trigonal ordered W0.5Mo0.5SeTe [P3m1], -2.4% uniaxial strain along [1-100], other dimensions held
functional: HSE06
calculated band gap: 0.82 eV

LiNbO3-type MgSnO3, at 5 GPa
functional: HSE06
calculated band gap: 4.37 eV
measured: MgSnO3 (phase not stated): optical gap = 3.38 eV (film, direct allowed, spray-deposited from 1:1 Mg:Sn solution, annealed at 500 C, Tauc plot)

PtS2 [P63mc], on the lattice of SnS2
functional: HSE06@PBE
calculated band gap: 1.72 eV
measured: unstrained PtS2 (P-3m1): band gap = 0.95 eV (layer-type structure)

2H-WS2
functional: PBE0
calculated band gap: 2.27 eV
measured: band gap = 1.3 eV (single crystal, p-type)

HfPtS2Se2 [P2/m]
functional: PBEsol
calculated band gap: 0.40 eV

trigonal ZnIn6SiN8 [P3m1]
functional: LDA
calculated band gap: 0.00 eV

tetragonal AlPS4 [P-42c]
functional: GW (G0W0@PBE)
calculated band gap: 4.03 eV

tetragonal Sr2Ti2P2OF2 [I4/mmm]
functional: r2SCAN
calculated band gap: 0.00 eV